First-principles data

| formula | symmetry | theory | PtAl–CoAl mixing energy (P213 endmembers as reference) [meV/atom] | Poisson's ratio from the Hill-averaged bulk and shear moduli | longitudinal sound velocity v_l (polycrystalline) [km s⁻¹] | isotropic aggregate V_S [km s⁻¹] | Debye temperature from elastic wave velocities [K] |
|---|---|---|---|---|---|---|---|
| CoPtAl2 | P21 | DFT (PBEsol) | 25.14 | 0.316 | 5.387 | 2.796 | 394.0 |